formula	system	method	remark	result
low-density a-InGaZnO4 model with ρ = 4.75 g·cm⁻³	Ga atom (bonded to 4 O; 3.21 Å from the defect) at interstitial H (charge +1; as a hydroxyl; nearest metals Ga at 2.4 Å, In at 2.6 Å, Zn at 2.8 Å, Ga at 3.2 Å and Zn at 3.3 Å)	r2SCAN	not checked against measurements; a learned potential made the glass; without the cell's charged background, about 0.2 eV higher per unit of positive charge; with the core hole its sign may differ	initial-state chemical shift of the Ga 1s binding energy from its mean in the defect-free film 0.22 eV; initial-state chemical shift of the Ga 1s XPS binding energy from the same atom's defect-free value 0.05 eV
Mo_5 cluster adsorbed on Ti(0001)	lowest form found, unreacted with the surface	PBEsol	the same calculation in r2SCAN+rVV10 missed its lab check; the program warned about an electronic state; the slab's magnetism may be an artefact	formation energy per atom with respect to bulk metal 0.90 eV; Eb = (E_slab + n E_atom − E_cluster/slab)/n 6.22 eV